DFT results

[HSE06] NaGa2I3 (space group I4/mmm): theoretical least direct gap = 2.21 eV, theoretical band gap with spin-orbit coupling = 2.14 eV, theoretical least direct gap with spin-orbit coupling = 2.16 eV
[r2SCAN] Sr2Ag4Ga3Sn (space group P-4m2): interband ε2 (0.5 eV) = 80, interband ε2 (0.75 eV) = 53, interband ε2 (1 eV) = 32, interband ε2 (1.25 eV) = 31, interband ε2 (1.5 eV) = 23, interband ε2 (2 eV) = 12
[r2SCAN] Zr4Al (space group I4/m): unscreened plasma energy of free electrons = 3.46 eV, least unscreened plasma energy over polarisations = 3.31 eV, lowest plasmon = 15.87 eV, plasmonic quality −ε1/ε2 at 633 nm = 0.12, sunlight absorbed by an opaque piece = 37 %, daylight through a 10 nm film = 18 %
[r2SCAN] TiAgZn (space group P4/nmm): shear modulus = 39.3 GPa, Young's modulus = 105 GPa, Poisson ratio = 0.34, density = 7.58 g/cm³, hydrostatic bulk modulus = 109 GPa, universal anisotropy index = 3.3
[r2SCAN+U shifted to the HSE06 gap] FrRa2Cr2F11 (space group I4/mmm): onset of direct absorption at 1 per μm = 6.87 eV, theoretical onset above band gap = 1.01 eV, onset of direct absorption at 10 per μm = 6.91 eV, direct absorption at 589 nm = 0.00 per μm, efficiency of an ideal solar cell 0.5 μm thick by direct absorption = 0.0 %
[HSE06] CdFe2F6 (space group P4_2/mnm): sizes of the largest moments within atomic spheres (Fe) = 3.47 μB
[r2SCAN+rVV10] Cs2TlVSe4 (space group I-42m): formation energy = -1.1 eV/atom
[r2SCAN] NiPdAuIn (space group Pmmm): bulk modulus = 159 GPa
[r2SCAN] ScMg3Cu8 (space group P3m1): formation energy = -0.2 eV/atom
[r2SCAN] LiLaOTe (space group P4/nmm): electrons per atom (filled shells, Te 5s) = 1.7, band centre from the valence band top (filled shells, Te 5s) = -10.00 eV, electrons per atom (filled shells, Te 5p) = 5.0, band centre from the valence band top (filled shells, Te 5p) = -1.50 eV
[r2SCAN] LaAm3N4 (space group Cmmm): mean Bader basin volume (La) = 19.1 Å³, mean Bader basin volume (Am) = 18.3 Å³, mean Bader basin volume (N) = 14.1 Å³
[r2SCAN] BaCa3Zn4 (space group P4/mmm): interband ε2 (0.5 eV) = 91, interband ε2 (0.75 eV) = 39, interband ε2 (1 eV) = 20, interband ε2 (1.25 eV) = 12, interband ε2 (1.5 eV) = 10, interband ε2 (2 eV) = 13
[r2SCAN+U] Tl2MgCr3F12 (space group R-3m): electrons per atom (filled shells, Tl 6s) = 1.9, band centre from the Fermi level (filled shells, Tl 6s) = -6.11 eV, electrons per atom (filled shells, Tl 6p) = 0.3, band centre from the Fermi level (filled shells, Tl 6p) = -6.73 eV, electrons per atom (filled shells, Cr 3d) = 4.0, band centre from the Fermi level (filled shells, Cr 3d) = -4.32 eV
[r2SCAN+U+rVV10] tolbachite (copper(II) chloride) (space group C2/m): field gradient Vzz (Cu) = -13.2 ×10²¹ V/m², field gradient's asymmetry (Cu) = 0.03, quadrupole coupling size (Cu) = 70.3 MHz, highest NQR line (Cu) = 35.2 MHz, field gradient Vzz (Cl) = -10.9 ×10²¹ V/m², field gradient's asymmetry (Cl) = 0.33
[r2SCAN+rVV10] C6H13ClN2 (space group Cmc21): elastic constant (C44) = 11.6 GPa, elastic constant (C55) = 5.3 GPa, elastic constant (C66) = 5.9 GPa
[r2SCAN+rVV10] HfZrSeS5 (space group Pm): hole mass (along b) = 0.32 m_e, hole mass (along a) = 2.4 m_e, hole mass (normal to the ab plane) = 4.7 m_e